Calculated properties

Within HSE06, the (100) surface of HfGaAl (space group P4/nmm) (5.8 Å film) is found to have a work function of 4.11 eV. chalcopyrite copper indium ditelluride was studied in HISS+SOC, where its calculated widest DOS gap near the Fermi level EF equals 1.213 eV and its calculated HOMO-LUMO energy gap ΔEHL equals 1.213 eV. In experiments on CuInTe2 (I-42d), the band gap is 0.95 eV (chalcopyrite, 298 K). monoclinic Mg2PdAu3Zn10 (space group Cm) was studied in HSE12s+SOC (remark: doubtful: it includes the strain energy of another functional's geometry), where its energy of mixing ΔE_mix (reference states: MgPd2Zn5 and MgAu2Zn5, both in space group Immm) equals 3.673 meV/atom. Within EAM (force field), CoNi3Cu2 (space group P3m1) is found to have an elastic stiffness c44 of 61.88 GPa, a Poisson's ratio (Hill) of 0.293, a vL (polycrystal) of 5.266 km s⁻¹, a S-wave velocity of the polycrystalline material of 2.849 km s⁻¹ and a Debye temperature from elastic wave velocities of 422.6 K. An In substitutional on Au (next to 8 Au and 2 Zn) in monoclinic BaAu11Zn (space group C2/m) (x_In = 9.09%) was studied in BEEF-vdW, where its electronic density of states near the Fermi level (within about 0.4 eV) equals 0.257 states/eV per atom. Within HSE06, the (001) surface plane of orthorhombic YbNiGa (space group Pnma) (film thickness 3.7 Å) is found to have a calculated Eg of 0.00 eV. A Zn substitutional on Pd in cubic Pd2P (space group Fm-3m) (substituted fraction x = 1/16) was studied in PET-OMat-S (machine-learned potential), where its ΔE_sub equals 0.67 eV. CoCu5Al (space group R3m) was studied in MACE-MPA-0 (machine-learned potential), where its volume per atom equals 12.3 A^3/atom. monoclinic Be2Ge2PSb3 (space group C2) was studied in HSE06, where its heat of formation equals -0.06 eV/atom. Within r2SCAN, a neutral native Al interstitial in orthorhombic In2Al2PAs3 (space group Amm2) (relative to the pure elements, supercell of 32 atoms) is found to have a ΔEf of 3.77 eV. Hf2TiGeO8 (space group P2) was studied in HSE06, where its a equals 5.418 Å, its lattice constant b equals 5.438 Å and its c equals 5.711 Å. A Sb substitutional on Se in tetragonal K5CoSeO2 (space group P4/mmm) (substituted fraction x = 1/4) was studied in HSE06 (remark: doubtful: the result may owe much to the strain of another method's geometry), where its calculated widest DOS gap near the Fermi level EF equals 1.744 eV and its calculated HOMO-LUMO energy gap ΔEHL equals 0.200 eV.